First-principles data

Calculations on the reaction HfCp(OMe)3 → Hf(C5H5)(OMe)2* + OMe* (HfCp(OMe)3 = (cyclopentadienyl)trimethoxohafnium) at a full inhibitor layer of butanethiol (bound by BuSH → C4H9S* + ½ H2; 6.1 per nm²), less one molecule per cell, on clean Cu(111) surface (lateral cell area 1.48 nm², under 10 Pa of gas) with transition-state theory on r2SCAN+rVV10 (remark: not checked against measurements; a product has no bond to the surface, and might desorb; includes a rearrangement of the surface; the inhibitors move aside, over an unknown barrier; with estimated vibrations) yield a log10 of the reverse rate constant in s⁻¹ (250 °C) of 5.1.
With transition-state theory on rev-vdW-DF2//r2SCAN+rVV10, we obtain for the reaction MoCl5 → MoCl4* + Cl* at a full inhibitor layer of phenol (bound by phenol → C6H5O* + ½ H2; 5.6 per nm²), less one molecule per cell, on clean TiN(100) (lateral cell area 1.78 nm², under 10 Pa of gas) (remark: not checked against measurements; each molecule is taken to wait as the bound ion; from a constrained structure, not a true saddle; the top may be a constrained point on the way into the layer; with estimated vibrations) a log10 of the reverse rate constant in s⁻¹ (400 °C) of -11.0 and a log10 of the reaction probability per collision (400 °C) of -11.6.